{"compound": "Si-Si bond cleavage in Si(OH)3-SiH2OH (a cluster model of silicon) by F⁻ in aqueous solution", "system": "explicit solvation by 3 further H2O, 1 mol dm⁻³ etchant, by an associative mechanism", "method": "ωB97M-V/C-PCM//B3LYP-D4", "remark": "this method missed its lab check", "Gibbs free energy of the second intermediate (bond cleaved, new group on the central atom) relative to the separated reactants at 25 °C [kJ/mol]": 14.8, "G(TS3, H transfer) − G(isolated reactants) at 25 °C [kJ/mol]": 19.6}